the gas-phase protolysis Ni(NH2)Cl + NH3 → Ni(NH2)2 + HCl; PW6B95-D3(BJ)//ωB97X-D3(BJ) (remark: the same calculation in ωB97M-V missed its lab check on transition metals' reaction enthalpies); molar reaction enthalpy ΔrH at T = 298 K: 104.6 kJ/mol
gas-phase protolysis TaH3Cp2 + CH3C(O)OH → TaH2(CH3C(O)O)Cp2 + H2; ωB97M-V//ωB97X-D3(BJ) (remark: this method missed its lab check on transition metals' reaction enthalpies); molar reaction enthalpy ΔrH at T = 298 K: -48.6 kJ/mol; reaction Gibbs free energy (T = 100 °C, p = 1 bar): -26.9 kJ/mol; reaction Gibbs free energy (T = 200 °C, p = 1 bar): -21.1 kJ/mol; reaction Gibbs free energy (T = 300 °C, p = 1 bar): -15.5 kJ/mol; reaction Gibbs free energy (T = 400 °C, p = 1 bar): -10.1 kJ/mol
the gas-phase ligand exchange In(CH3)3 + BBr3 → In(CH3)2Br + BBr2CH3; r2SCAN-D4//ωB97X-D3(BJ) (remark: not checked against measurements); molar reaction enthalpy ΔrH at T = 298 K: -133.9 kJ/mol
the gas-phase oxidative addition Rh(CH2CHCH2)(CO)2 + HBr → RhH(CH2CHCH2)Br(CO)2; ωB97M-V//ωB97X-D3(BJ) (remark: this method missed its lab check on transition metals' reaction enthalpies; the path may end in a higher isomer of the product); molar reaction enthalpy ΔrH at T = 298 K: -50.8 kJ/mol; reaction Gibbs free energy (T = 100 °C, p = 1 bar): 7.6 kJ/mol; reaction Gibbs free energy (T = 200 °C, p = 1 bar): 23.4 kJ/mol; reaction Gibbs free energy (T = 300 °C, p = 1 bar): 39.2 kJ/mol; reaction Gibbs free energy (T = 400 °C, p = 1 bar): 55.0 kJ/mol
InCl₃ + (CH₃)₃CNH₂ → In((CH₃)₃CNH)Cl₂ + HCl (protonolysis, gas phase); ωB97M-V//ωB97X-D3(BJ); molar reaction enthalpy ΔrH at T = 298 K: 81.5 kJ/mol; reaction Gibbs free energy (T = 100 °C, p = 1 bar): 87.4 kJ/mol; reaction Gibbs free energy (T = 200 °C, p = 1 bar): 89.6 kJ/mol; reaction Gibbs free energy (T = 300 °C, p = 1 bar): 91.7 kJ/mol; reaction Gibbs free energy (T = 400 °C, p = 1 bar): 93.9 kJ/mol
the gas-phase protolysis SnCl2 + (CH3)2NNH2 → Sn(CH3N(CH3)NH)Cl + HCl; PBE0-D3(BJ)//ωB97X-D3(BJ); molar reaction enthalpy ΔrH at T = 298 K: 72.1 kJ/mol
PtF₆ + CH₃C(O)OH → Pt(CH₃C(O)O)F₅ + HF (protonolysis, gas phase); PW6B95-D3(BJ)//ωB97X-D3(BJ) (remark: the same calculation in ωB97M-V missed its lab check on transition metals' reaction enthalpies; strong spin-orbit coupling is left out); molar reaction enthalpy ΔrH at T = 298 K: -99.4 kJ/mol
the gas-phase protolysis MoO2Cl2 + HBr → MoO2BrCl + HCl; ωB97M-V//ωB97X-D3(BJ) (remark: this method missed its lab check on transition metals' reaction enthalpies); molar reaction enthalpy ΔrH at T = 298 K: -3.7 kJ/mol; reaction Gibbs free energy (T = 100 °C, p = 1 bar): -5.4 kJ/mol; reaction Gibbs free energy (T = 200 °C, p = 1 bar): -5.8 kJ/mol; reaction Gibbs free energy (T = 300 °C, p = 1 bar): -6.2 kJ/mol; reaction Gibbs free energy (T = 400 °C, p = 1 bar): -6.6 kJ/mol